Within SevenNet-l3i5 (machine-learned potential), Cu substituting for Mg (4-fold site) in Mg2Ge3O8 in P63mc (1 in 4) is found to have a substitution energy of 5.07 eV.
Al at the Zn position in Nb₂O₈TiZn in P2, #3 (1/4 substitution) was studied in PET-OMat-S (machine-learned potential), where its substitution energy equals -3.52 eV.
Within r2SCAN+SOC, Se at the Te position (4-fold site) in MoS₄Sn₃Te₄ in Cm, #8 (1/8 substitution) (remark: doubtful: it includes the strain energy of another functional's geometry) is found to have a substitution energy of -0.47 eV.
Within r2SCAN+D3(BJ), Ag at the In position in corundum-type indium sulphide (1/16 substitution) is found to have a substitution energy of 3.16 eV.